Simulation summary

| Compound | Symmetry | Functional | Theoretical density [g/cc] | Energy relative to competing phases [meV/atom] | Cohesive energy [eV per atom] |
|---|---|---|---|---|---|
| O<sub>5</sub>PRe | No. 2 | r2SCAN | 5.62 | 27 | 5.57 |
| N<sub>8</sub>OSi<sub>6</sub>Sr | No. 44 | r2SCAN | 3.36 | 15 | 5.95 |